Mn2SnS6 (C2/m), sheet, 2 layers
functional: DFT (LDA)
maximum spin magnetic moment on a single atom: 2.826 μ_B

CoCrFeO₄ (Imma, no. 74), Ni replacing Fe, 1 in 4
functional: DFT-HSE06
remark: not the ground state
maximum spin magnetic moment on a single atom: 4.044 μ_B

Sc₃IrO₇ (C222₁, no. 20)
functional: HSE12s
remark: not the ground state
maximum spin magnetic moment on a single atom: 1.118 μ_B

Rb₃WO₃F₃ (R3, no. 146), H replacing O, 1 in 9
functional: DFT-PBEsol
remark: doubtful: two programs disagree under PBEsol
maximum spin magnetic moment on a single atom: 0.382 μ_B